DFT (PBEsol) gives Ni3In2Bi (P-6m2) a K$_{0}$ of 114 GPa.

DFT (PBEsol) gives HfRuIr$_{6}$ (P4/mmm) a K$_{0}$ of 332 GPa.

DFT (PBEsol) predicts that KTlCu$_{2}$Cl$_{4}$ (I222) has a K$_{0}$ of 14 GPa.

r2SCAN meta-GGA gives IrF$_{3}$ (R-3c) a K$_{0}$ of 69 GPa.

DFT (PBEsol) predicts that In$_{3}$GaTeS$_{3}$ (Pm) has a K$_{0}$ of 35 GPa.

DFT (PBEsol) predicts that ordered Ta$_{0.5}$Nb$_{0.5}$C (P-6m2) has a K$_{0}$ of 261 GPa.

r2SCAN meta-GGA gives ScSb$_{2}$InO$_{6}$ (R3) (remark: doubtful) a K$_{0}$ of 86 GPa.

PET-OMat-S (machine-learned potential) predicts that Sc2GaSi2 (P4/mbm) has a K$_{0}$ of 89 GPa.

MACE-MPA-0 (machine-learned potential) predicts that Nb$_{4}$Ti$_{2}$Mo$_{3}$ (P-3m1) has a K$_{0}$ of 175 GPa.

DFT (PBEsol) predicts that BaSiS3 (C2/m) has a K$_{0}$ of 35 GPa.

PET-OMAD-S (machine-learned potential) predicts that TaNiSi$_{4}$ (R-3m) has a K$_{0}$ of 154 GPa.

PET-OMAD-S (machine-learned potential) predicts that SrMgSn$_{2}$Al (I-4m2) has a K$_{0}$ of 40 GPa.

DFT (PBEsol) gives In$_{2}$GaPAs$_{2}$ (Imm2) a K$_{0}$ of 63 GPa.

DFT (PBEsol) gives RbNaCdS2 (I-4m2) a K$_{0}$ of 23 GPa.

PET-MAD-S 1.6 (machine-learned potential) predicts that Hf2TaCN (R3m) has a K$_{0}$ of 197 GPa.

MACE-MPA-0 (machine-learned potential) predicts that Mn2Fe4Al3Sn3 (Imm2) has a K$_{0}$ of 95 GPa.